When V7Ir (I4/mmm) is calculated with GGA-PBEsol, the DOS within ~0.4 eV of E_F is 0.960 states/eV per atom.
We ran r²SCAN on Zr4Ni7Ge6 (Im-3m) and found that its DOS within ~0.4 eV of E_F is 0.758 states/eV per atom.
We ran HSE on Al at the Ge position (4-fold site) in a sheet of Ge2Te3 (25% Al doping) and found that its DOS within ~0.4 eV of E_F is 0.345 states/eV per atom.
When CeAgCd2 (Fm-3m) is calculated with TM, the DOS within ~0.4 eV of E_F is 1.002 states/eV per atom, the spin polarization near the Fermi level is 47.67 % and the maximum site-projected spin moment is 0.889 μB.
When Bi substituting for Sn in SnSeTe (Pnma) (1 in 8) is calculated with HSE12s, the DOS within ~0.4 eV of E_F is 0.181 states/eV per atom.
We ran optB88-vdW on a neutral Br vacancy in La5Sb3Br (P63/mcm) (36-atom cell) and found that its DOS within ~0.4 eV of E_F is 0.785 states/eV per atom.
We ran AM05 on a neutral native Cu interstitial in Sr2Au3CuGa4 (C222) (supercell size: 30 atoms) and found that its DOS within ~0.4 eV of E_F is 0.404 states/eV per atom.
When a neutral Pt-on-Sn antisite in Pt4GaSn (P4/mmm) (24-atom cell) is calculated with vdW-DF-cx, the DOS within ~0.4 eV of E_F is 0.514 states/eV per atom.